First-principles data

1. NbPt5Pd2 (space group I4/mmm): hybrid DFT (HSE06) DOS within ~0.2 eV of EF 0.552 states/eV per atom
2. InFeF6 (space group R-3m, no. 166): DFT (r2SCAN) (remark: not the ground state) calculated band gap Eg 0.74 eV
3. delafossite LaCuO2 (space group R-3m), +1.6% biaxial strain in the (10-10) plane, other dimensions held: DFT (PBEsol) (remark: doubtful) harmonic mean of the directional hole effective masses 2.014 m0
4. Hg2ZnSSe2 (space group Cmc2_1, no. 36): DFT (PBEsol) calculated density 7.171 g cm⁻³, nearest-neighbor distance averaged over all atoms 2.444 angstrom, cell parameter a 12.49 angstrom, unit-cell parameter b 7.193 angstrom, length of lattice vector c 6.767 angstrom, mean bond length between the Zn site and its 4 nearest neighbours 2.390 angstrom
5. PbCd2SiSb4 (space group I-42m, no. 121): GAM (remark: doubtful: it includes the strain energy of another functional's geometry) E_f 0.14 eV per atom
6. GeGaF5 (space group C2/c, no. 15): DFT (PBEsol) median photon energy hν for optical transitions 8.553 eV
7. CoRuMo (space group P6_3/mmc, no. 194), on the lattice of TaRuCo: DFT (PBEsol) total magnetic moment per atom 0.00 Bohr magnetons per atom
8. TaZrK2C6 (space group Fm-3m, no. 225), on the lattice of K2ZrTaO6: DFT (LDA) DOS within ~0.2 eV of EF 0.523 states/eV per atom
9. TaMnSe5 (space group P21/m), -0.75% uniaxial strain along [010]: hybrid DFT (HSE06) (remark: not the ground state) total magnetic moment per atom 0.56 Bohr magnetons per atom
10. CuLuO3 (space group Pbcm, no. 57), +0.75% shear strain between [010] and [001]: hybrid DFT (HSE06) calculated band gap Eg 2.28 eV
11. Hf4ZrS6Se4 (space group P3m1), at 2 GPa: rev-vdW-DF2 average volume per atom 22.0 Å³ per atom
12. LuLiO2 (space group I4_1/amd, no. 141): hybrid DFT (HSE06) calculated band gap Eg 5.77 eV
13. C3H9Br2IO (space group C2/c, no. 15): MACE-MPA-0 (machine-learned potential) average volume per atom 16.5 Å³ per atom
14. SnHfS3Se (space group Cm, no. 8): r2SCAN+D3(BJ) shortest bond length from Se to its first coordination sphere 2.667 angstrom, longest Se–X distance (X = first-shell neighbor) 2.686 angstrom
15. SnZn2GeAs4 (space group Aem2, no. 39): PET-OMat-S (machine-learned potential) aggregate shear-wave velocity VS 2.395 km/s, Debye temperature ΘD from the average sound velocity 271.0 K
16. CoAg2GeSe4 (space group Pmn2_1, no. 31), spins parallel: DFT (PBEsol) total magnetic moment per atom 0.34 Bohr magnetons per atom